Crystal; System; Method; Remark; Result
reaction AlH3(N(CH3)3)* → AlH2(N(CH3)3)* + H* on Mo(110) precovered with 3.6 N(CH3)2 per nm²; slab cell with a surface area of 1.12 nm²; RPBE//rev-vdW-DF2; "the layer rearranges into a higher form than its reference, and a lower one may exist; it may split as it lands"; activation energy from the adsorbed reactant 0.07 eV
the reaction SiBrN(CH3)2* → SiN(CH3)2* + Br* on Si/Ti-terminated C54-TiSi2(131) (axes a < b < c); -; r2SCAN+rVV10//rev-vdW-DF2; "the same calculation in rev-vdW-DF2 missed its lab check; a pose with a barely broken bond is lower; an earlier saddle may be higher"; activation energy from the adsorbed reactant 0.28 eV
reaction Al(N(CH3)2)Cl* → Al(N(CH3)2)* + Cl* on Al/Cu-terminated θ-CuAl2(101); -; rev-vdW-DF2; this method missed its lab check; activation energy from the adsorbed reactant 0.77 eV
the reaction Ru(Me-amd)(CO)* → Ru(CO)* + Me-amd* on Ru(10-15) precovered with 11.8 O per nm²; 1.35 nm² cell, Me-amd: N,N'-dimethylacetamidinate; r2SCAN+rVV10//rev-vdW-DF2; "the same calculation in rev-vdW-DF2 missed its lab check on clean surfaces' barriers; the saddle has no imaginary mode on a rigid slab; the search may have missed a lower arrangement of the layer; DFT didn't follow the whole path"; activation energy from the adsorbed reactant 1.01 eV
reaction Ni(iPr-dad)2* → Ni(iPr-dad)* + iPr-dad* on Ni/Si-terminated NiSi(111) precovered with 3.9 I per nm²; 1.54 nm² cell, iPr-dad: 1,4-diisopropyl-1,4-diazabutadiene; optB88-vdW//rev-vdW-DF2; "the same calculation in rev-vdW-DF2 missed its lab check on clean surfaces' barriers; a lower path may have been missed"; activation energy from the adsorbed reactant 0.91 eV
Hf(HBr)NBr2* → HfNBr2* + HBr* on Hf/N-terminated HfN(100); -; RPBE//rev-vdW-DF2; "freeing the products takes more than this barrier; a reactant or product has no intact minimum"; activation energy from the adsorbed reactant 0.01 eV
SiH4* → SiH3* + H* on Si-terminated PtSi(011) (b < a < c) with 6.3 Cl nm⁻² preadsorbed; slab cell with a surface area of 1.58 nm²; rev-vdW-DF2; "this method missed its lab check on clean surfaces' barriers; the surface itself rearranges"; "activation energy from the adsorbed reactant 0.42 eV; reverse Ea relative to isolated adsorbed products 0.57 eV; transition-state level on the energy profile, with the gas-phase reactant as zero 0.24 eV"
CH2CH* → CH2* + CH* on Al/Ru-terminated RuAl(110); -; r2SCAN+rVV10//rev-vdW-DF2; "the same calculation in rev-vdW-DF2 missed its lab check; the slab's lower magnetic state isn't used"; activation energy from the adsorbed reactant 0.96 eV
elementary step CHCHCH* + * → CHCHC* + H* on NiAl(100) with Al termination; -; r2SCAN+rVV10//rev-vdW-DF2; the same calculation in rev-vdW-DF2 missed its lab check; activation energy from the adsorbed reactant 2.21 eV
reaction CH4* → CH3* + H* on Si-terminated tetragonal MoSi2(112) precovered with 6.5 CH3 per nm²; slab cell with a surface area of 1.24 nm²; optB88-vdW//rev-vdW-DF2; "the same calculation in rev-vdW-DF2 missed its lab check on clean surfaces' barriers; the surface itself rearranges; the layer has a lower arrangement that the search missed; may include a further rebuilding of the surface"; activation energy from the adsorbed reactant 2.12 eV
the reaction AlH(CH3)2* → Al(CH3)2* + H* on Al/Sc-terminated Al3Sc(111) precovered with 4.3 N(CH3)2 per nm²; 1.16 nm² cell; rev-vdW-DF2; this method missed its lab check on clean surfaces' barriers; "activation energy from the adsorbed reactant 0.20 eV; reverse Ea relative to isolated adsorbed products 0.35 eV"
reaction Ir(CH2CHCHCH2)(Cp)* → Ir(cyclo[CCHCHCHCH])(CH2CHCHCH2)* + H* on Ir(211) precovered with 7.7 O per nm²; slab cell with a surface area of 1.82 nm²; RPBE//rev-vdW-DF2; the reactant is unbound in this method, so this means little; activation energy from the adsorbed reactant 1.46 eV